[an optimally tuned hybrid with spin-orbit coupling] lead lanthanum aluminum sulfide PbLaAlS4 [#4]: computed electronic band gap = 3.1 eV